crystal	symmetry	case	method	remark	result
GaAs (F-43m) with Ge replacing 3.12% of the As atoms (6.9×10²⁰ cm⁻³)	-	neutral dopants in a periodic supercell, undoped r2SCAN lattice parameters, without SOC	LAK on r2SCAN geometries	not checked against measurements	no. of itinerant holes per dopant atom 1
GaAl7N8	Cm	As on N's site, an ordered alloy, on the 2a site with 3 Al + 1 Ga neighbours at a mean 1.91 Å	DD-RSH-CAM	an unsure finite-size correction	trap level E<sub>t</sub> − E<sub>v</sub> (6+/+) 0.87 eV; trap depth E<sub>c</sub> − E<sub>t</sub> (6+/+) 5.12 eV
amorphous In-Ga-Zn oxide (In:Ga:Zn = 1:1:2)	-	O atom (neighbours Zn at 1.93 Å (which has 4 O), In at 2.09 Å (6 O), In at 2.22 Å (6 O); 3.24 Å from the defect) at an O vacancy (charge +1; the missing O was bonded to 1 In and 2 Zn; nearest metals Zn at 1.9 Å, In at 2.0 Å, Zn at 2.4 Å, Zn at 2.8 Å and In at 3.4 Å)	r²SCAN	not checked against measurements; a learned potential made the glass; this form is never the stable one in HSE06	isotropic ¹⁷O hyperfine constant a<sub>iso</sub> -40.4 MHz; principal ¹⁷O hyperfine coupling constant of smallest magnitude -29.1 MHz; intermediate-magnitude ¹⁷O A-tensor principal component -29.2 MHz; largest-magnitude principal component of the oxygen-17 hyperfine interaction -62.8 MHz
a-Al<sub>2</sub>O<sub>3</sub> (7.2 OH/nm²)	-	surface O atom (bonded to H and 2 Al; donating an H bond to O; 2.5 Å below the adsorbate-free surface's top heavy atom) beside intact adsorbed SiHCl3, surface concentration Γ = 0.90 nm⁻²	HSE06 ΔSCF on r2SCAN+rVV10 geometries	its lab check passed, but had no case like this; one small patch, and a learned potential made the glass; the surface is metastable, as it has a lower form; at best metastable, as a reacted form is lower; a bond of the surface opens	E<sub>B</sub>(O 1s) (adsorbate-free surface E<sub>vac</sub> = 0, calibrated to one experimental line) 537.91 eV; oxygen 1s core-electron binding energy shift (ΔCEBE) from the same level in the substrate 1.92 eV
CH<sub>3</sub>C(C)CH/Ru(10-11)	-	-	rev-vdW-DF2	this method missed its lab check	energy of formation from CH<sub>4</sub>(g) and H<sub>2</sub>(g) 2.44 eV
ordered Hf<sub>0.5</sub>Zr<sub>0.5</sub>O<sub>2</sub>	No. 7	H<sub>i</sub>, polar orthorhombic phase, Hf and Zr in alternate (001) planes, charge -1, C1 symmetry, local vibrational mode: the 2nd highest of 3	r²SCAN	-	Δω<sub>harm</sub> (H→D at the defect) -358.7 1/cm; harmonic H/D frequency ratio with the defect's H replaced by D 1.381
AlF adsorbed on Mo(321)	-	cell cross-section 1.11 nm^2	rev-vdW-DF2	lies above a mixture of thinner and denser layers in rev-vdW-DF2	electron work function at a surface coverage of 11.7 nm⁻² 5.60 eV; average net Bader charge on each adsorbate at 11.7 nm^-2 0.35 e
an interstitial O2 molecule in amorphous In-Ga oxide (In:Ga = 1:1)	-	at a site beside a void where it rests at charge 0 as a triplet O2 molecule, with O bonded to no metal, and O bonded to no metal, Fermi level at the conduction band minimum, against O2 gas	HSE06 (relaxed in HSE06)	a learned potential made the glass; not checked against measurements, and a related check on crystals missed; without dispersion; one site in one model	charged-state formation energy (q = 0) 0.97 eV; charged-state formation energy (q = -1) 0.53 eV; charged-state formation energy (q = -2) 0.69 eV